DFT results

Crystal	Space group	Case	Functional	Mean nearest-neighbour distance [Å]	Distance between the top and bottom atomic planes of the slab [Å]	Smallest interatomic separation [Å]
Y3BiTe2	C2/m	(100) surface, 12.3 Å film	r2SCAN meta-GGA	3.072	10.07	3.004
LaCuGa	No. 189	(10-10) facet, slab thickness = 6.1 Å	r2SCAN meta-GGA	2.723	4.919	2.654